We ran PBE+D3(BJ) on ordered Cd0.25Hg0.25Zn0.5Te (Cm) (+1% [010] uniaxial strain) and found that its directional harmonic mean hole mass ⟨1/m_h*⟩⁻¹ is 0.105 m0. We ran PBEsol on SMoO6 (P4/n) (remark: doubtful) and found that its directional harmonic mean hole mass ⟨1/m_h*⟩⁻¹ is 1.020 m0. We ran PBEsol on Rb3Ge3Br2ClI6 (Cm) (under biaxial strain of -1.5% in the (001) plane) and found that its directional harmonic mean hole mass ⟨1/m_h*⟩⁻¹ is 0.083 m0, its elastic strain energy is 1.490 meV/atom and its mean in-plane normal stress in the tension-positive convention is -0.396 GPa. We ran PBE on MgCdTe2 (R3m) (-0.75% biaxial strain in the (0001) plane) and found that its directional harmonic mean hole mass ⟨1/m_h*⟩⁻¹ is 0.262 m0.